the gas-phase DEA reaction LaCl₃(C₂H₄) + e⁻ → LaCl₂(C₂H₄)⁻ + Cl was studied in B2GP-PLYP-D3(BJ)//ωB97X-D3(BJ) (remark: not checked against measurements), where its thermochemical threshold E_th(0 K) equals 3.18 eV.

the gas-phase dissociative electron attachment e⁻ + AlMe2Et → AlMeEt⁻ + CH3 was studied in B2GP-PLYP-D3(BJ)//ωB97X-D3(BJ) (remark: not checked against measurements), where its thermochemical threshold E_th(0 K) equals 2.58 eV.

Within PBE0-D3(BJ)//ωB97X-D3(BJ), the gas-phase dissociative electron attachment e⁻ + Zn(OH)(hfac) → Zn(hfac) + OH⁻ (hfac: hexafluoroacetylacetonato) (remark: not checked against measurements) is found to have a thermochemical threshold E_th(0 K) of 2.38 eV.

Within PBE0-D3(BJ)//ωB97X-D3(BJ), the gas-phase dissociative electron attachment e⁻ + ZnF → Zn + F⁻ (remark: not checked against measurements) is found to have a thermochemical threshold E_th(0 K) of -0.32 eV.

Within r2SCAN-D4//ωB97X-D3(BJ), the reaction TaF₃(NH₂)(g) + e⁻ → TaF₂(NH₂)⁺(g) + F⁻(g) + e⁻ (remark: not checked against measurements) is found to have a thermochemical threshold E_th(0 K) of 9.63 eV.

Within ωB97M-V//ωB97X-D3(BJ), the gas-phase dissociative electron attachment e⁻ + InH2(NMe2) → InH(NMe2)⁻ + H (remark: not checked against measurements) is found to have a thermochemical threshold E_th(0 K) of 1.43 eV.

Within r2SCAN-D4//ωB97X-D3(BJ), the gas-phase dissociative electron attachment e⁻ + Hf(SiMe3)(OMe)3 → Hf(SiMe3)(OMe)2 + OCH3⁻ (remark: not checked against measurements) is found to have a thermochemical threshold E_th(0 K) of 3.90 eV.

the gas-phase dissociative ionization e⁻ + MoCl3(OiPr) → MoCl3 + OiPr⁺ (rearranged) + 2 e⁻ was studied in r2SCAN-D4//ωB97X-D3(BJ) (remark: not checked against measurements), where its thermochemical threshold E_th(0 K) equals 9.17 eV.

the gas-phase dissociative ionization e⁻ + La(OMe) → La⁺ + OCH3 + 2 e⁻ was studied in B2GP-PLYP-D3(BJ)//ωB97X-D3(BJ) (remark: not checked against measurements; an atom's spin-orbit lowering may be too small), where its thermochemical threshold E_th(0 K) equals 10.62 eV.

Within PBE0-D3(BJ)//ωB97X-D3(BJ), the reaction C₄H₂(g) + e⁻ → C₂H⁺(g) + C₂H⁻(g) + e⁻ (parent molecule: butadiyne) (remark: not checked against measurements) is found to have a thermochemical threshold E_th(0 K) of 15.69 eV.

Within ωB97M-V//ωB97X-D3(BJ), the gas-phase dissociative ionization e⁻ + GeHFCl → GeHF + Cl⁺ + 2 e⁻ (remark: not checked against measurements) is found to have a thermochemical threshold E_th(0 K) of 15.50 eV.

the gas-phase dissociative ionization e⁻ + SiCl3(NEt2) → SiCl3⁺ + NEt2 + 2 e⁻ was studied in PBE0-D3(BJ)//ωB97X-D3(BJ) (remark: not checked against measurements), where its thermochemical threshold E_th(0 K) equals 11.89 eV.

Cl⁻ production by DEA to gas-phase PbCl₃ with PbCl₂ as the neutral fragment was studied in r2SCAN-D4//ωB97X-D3(BJ) (remark: not checked against measurements), where its thermochemical threshold E_th(0 K) equals -2.29 eV.

Within B2GP-PLYP-D3(BJ)//ωB97X-D3(BJ), the gas-phase ion-pair formation e⁻ + TaF3Cl2 → TaF3Cl⁺ + Cl⁻ + e⁻ (remark: not checked against measurements) is found to have a thermochemical threshold E_th(0 K) of 8.15 eV.

the gas-phase dissociative ionization e⁻ + ZrF4(py) → ZrF4 + pyridine⁺ + 2 e⁻ (py: pyridine) was studied in r2SCAN-D4//ωB97X-D3(BJ) (remark: not checked against measurements), where its thermochemical threshold E_th(0 K) equals 9.86 eV.

the gas-phase dissociative ionization e⁻ + BF2(NH2) → BF2 + NH2⁺ + 2 e⁻ was studied in ωB97M-V//ωB97X-D3(BJ) (remark: not checked against measurements), where its thermochemical threshold E_th(0 K) equals 17.00 eV.